DFT results

Formula & Symmetry & Case & Method & Remark & Result \\
\hline
WMoSTe3 & P3m1 & - & rev-vdW-DF2 & - & volume per atom 23.4 Å^3/atom \\
tetragonal IrCr5 & P4/mmm, No. 123 & +3% biaxial strain parallel to (001) & OFR2 & doubtful & total magnetic moment per atom 0.40 Bohr magnetons per atom \\